Computed values

monoclinic LaMn$_{2}$O$_{6}$Ta in #4 | r²SCAN+U | mass per unit volume: 7.02 g/cm3 | energy relative to competing phases: 26 meV per atom
rhombohedral ordered Cs$_{0.5}$Na$_{0.5}$LuO$_{2}$ in #166 | hybrid DFT (HSE06) | theoretical E$_{g}$: 4.04 eV
monoclinic BiFO$_{2}$Pb in #11, temperature: 300 | PET-MAD, anharmonic (SCPH), static frequency at 300 K, on a structure that the potential relaxed and DFT didn't | static frequency of the lowest-lying zone-centre optic mode at 300 K by SCPH with a machine-learning interatomic potential: 22 cm⁻¹
rhombohedral Bi$_{6}$PbTe$_{10}$ in #166 | r²SCAN+rVV10 | ΔH$_{f}$: -0.30 eV/atom [observed: formation enthalpy = -333 kJ/mol (298 K)]
Zr2Ir2PbBi in P-4m2 | DFT (r2SCAN) | mass per unit volume: 12.18 g/cm3 | energy relative to competing phases: 58 meV per atom | energy of cohesion: 5.78 eV/atom | density of states at the Fermi energy: 0.96 per eV per atom
rhombohedral B$_{2}$MgO$_{4}$Sc$_{3}$ in #160 | DFT (PBE) | ΔH$_{f}$: -2.37 eV/atom
K2Mn2OSe2 in I4/mmm | r²SCAN+rVV10 | ΔH$_{f}$: -1.41 eV/atom
tetragonal Bi$_{2}$PtTi$_{5}$ in #140 | DFT (PBE) | mean atomic volume: 19.0 Å³ per atom